Calculated properties

formula & case & functional & distance from N to its nearest bonded Ti neighbour [Å] & maximum N–Ti bond length [Å] & N–Zr bond length to the adsorbate [Å] \\
\hline
bare TiN(100) & surface N atom (bonded to 5 Ti, and to Zr of the adsorbate; 0.1 Å above the adsorbate-free surface's top heavy atom) beside intact adsorbed ZrCl4, coverage 0.86 per nm² & r²SCAN+rVV10 & 2.07 & 2.21 & 2.07 \\